{"formula": "AgGa₂Sc₂", "sg": "P4/mbm, No. 127", "xc": "DFT (r2SCAN)", "formation energy [eV per atom]": -0.56}
{"formula": "Ag₄Cu", "sg": "C2/m, No. 12", "xc": "DFT (r2SCAN)", "formation energy [eV per atom]": 0.04}
{"formula": "PPbRbS₄", "sg": "Pnma, No. 62", "xc": "r2SCAN+rVV10", "formation energy [eV per atom]": -0.83}
{"formula": "Ge₂O₇ScSm", "sg": "C2, No. 5", "xc": "DFT (r2SCAN)", "formation energy [eV per atom]": -2.78}
{"formula": "SrPt2InSn", "sg": "P21/m", "xc": "DFT (r2SCAN)", "formation energy [eV per atom]": -0.85}
{"formula": "PdZn₃Zr₁₂", "sg": "P4/mmm, No. 123", "xc": "DFT (r2SCAN)", "formation energy [eV per atom]": -0.13}
{"formula": "Al₇LaZn₅", "sg": "Imm2, No. 44", "xc": "DFT (r2SCAN)", "formation energy [eV per atom]": -0.15}
{"formula": "Cl₆NaTl₃V", "sg": "R-3m, No. 166", "xc": "r2SCAN+U+rVV10", "formation energy [eV per atom]": -1.40}
{"formula": "P₂Sc₄Se", "sg": "R-3m, No. 166", "xc": "DFT (r2SCAN)", "formation energy [eV per atom]": -1.50}
{"formula": "CsMgMn2I8", "sg": "R-3", "xc": "r2SCAN+U+rVV10", "formation energy [eV per atom]": -0.95}
{"formula": "C12H8N2O4Zn", "sg": "Fdd2", "xc": "r2SCAN+rVV10", "formation energy [eV per atom]": -0.33}
{"formula": "MgAgGa4", "sg": "F-43m", "xc": "DFT (r2SCAN)", "formation energy [eV per atom]": 0.10}
{"formula": "HgP₂", "sg": "C2/m, No. 12", "xc": "r2SCAN+rVV10", "formation energy [eV per atom]": 0.03}
{"formula": "FK₃Se", "sg": "Pm-3m, No. 221", "xc": "r2SCAN+rVV10", "formation energy [eV per atom]": -1.98}
{"formula": "barium metagermanate", "sg": "P-1, No. 2", "xc": "DFT (r2SCAN)", "formation energy [eV per atom]": -2.45}
{"formula": "K₂O₆PuRb₃", "sg": "C2/m, No. 12", "xc": "r2SCAN+U", "formation energy [eV per atom]": -2.07}
{"formula": "CCo₂Ge₂LaY", "sg": "Cm, No. 8", "xc": "DFT (r2SCAN)", "formation energy [eV per atom]": -0.57}
{"formula": "FeRu₄V₃", "sg": "R-3m, No. 166", "xc": "DFT (r2SCAN)", "formation energy [eV per atom]": -0.27}
{"formula": "Au₈CuIn₂", "sg": "C2/m, No. 12", "xc": "DFT (r2SCAN)", "formation energy [eV per atom]": -0.10}
{"formula": "Ca₂O₆PbPt", "sg": "P2₁/c, No. 14", "xc": "DFT (r2SCAN)", "formation energy [eV per atom]": -1.85}
{"formula": "Cs3PuS3", "sg": "P-1", "xc": "r2SCAN+rVV10", "formation energy [eV per atom]": -1.57}
{"formula": "CrFeNi6", "sg": "P4/mmm", "xc": "DFT (r2SCAN)", "formation energy [eV per atom]": -0.05}
{"formula": "C₂₈H₃₆O₂S₄Si₂", "sg": "P-1, No. 2", "xc": "r2SCAN+rVV10", "formation energy [eV per atom]": -0.12}
{"formula": "TaF5", "sg": "C2/c", "xc": "r2SCAN+rVV10", "formation energy [eV per atom]": -3.41, "observed": "TaF5 (C2/m): formation enthalpy = -1902 kJ/mol (298 K)"}